Compound, System, Theory, Remark, Result
wurtzite AlN, "B(Al)-Hf(Al) associate, charge +1, atom: B with 4 N at 1.63 to 1.69 Å, part of the defect", HSE06 ΔSCF on r²SCAN geometries, "such values missed their lab check, which had only other elements", B 1s core-level shift with respect to B_Al in the 0 charge state 0.49 eV
h-BN, "N(B)-N(B) associate, at the measured lattice, charge 0, atom: B with 3 N at 1.44 to 1.49 Å, 2.5 Å from the defect", r²SCAN ΔSCF, "such values missed their lab check, which had only other elements", B 1s core-level shift relative to the perfect crystal 0.31 eV; initial-state contribution to the B 1s core-level shift relative to the perfect crystal 0.47 eV; final-state relaxation contribution to the B 1s BE shift from the perfect-lattice value -0.16 eV